DFT results

* a-HfO2, 6.7 OH·nm⁻², with O-Ru(C5H5)* from ruthenocene (O-H* + RuCp2 → O-Ru(C5H5)* + CpH), H2 adsorbed, in-plane cell area 1.19 nm², pressure of the gas 10 Pa: transition-state theory on HSE06-D3(BJ)//r2SCAN+rVV10 (remark: not checked against measurements; one patch of a glass that a learned potential made; the reference surface relaxed to a lower form) log10 of the equilibrium fractional coverage of the molecular (non-dissociated) precursor state at 250 °C, ignoring its reactions -8.6
* bare W(110), MoOF4 adsorbed on a full inhibitor layer of bis(dimethylamino)dimethylsilane (bound by SiMe2(NMe2)2 → SiC4H12N* + C2H6N*; 1.3 per nm²), 1.48 nm² cell, gas at 10 Pa: transition-state theory on r2SCAN+rVV10 (remark: not checked against measurements; with estimated vibrations) log10 of the equilibrium fractional coverage of the molecular (non-dissociated) precursor state at 400 °C, ignoring its reactions -1.8
* bare TiN(100) slab, trimethylgallium adsorbed on a full inhibitor layer of aniline (bound by aniline → C6H6N* + ½ H2; 4.5 per nm²), less one molecule per cell,, in-plane cell area 1.78 nm², pressure of the gas 10 Pa: transition-state theory on r2SCAN+rVV10 (remark: not checked against measurements; with estimated vibrations) log10 of the equilibrium fractional coverage of the molecular (non-dissociated) precursor state at 250 °C, ignoring its reactions -5.0
* clean copper (111) surface, Co(CO)3(NO) adsorbed on a full inhibitor layer of aniline (bound by aniline → C6H6N* + ½ H2; 5.4 per nm²), less one molecule per cell,, in-plane cell area 1.48 nm², pressure of the gas 10 Pa: transition-state theory on optB88-vdW//r2SCAN+rVV10 (remark: not checked against measurements; with estimated vibrations) log10 of the equilibrium fractional coverage of the molecular (non-dissociated) precursor state at 250 °C, ignoring its reactions -9.8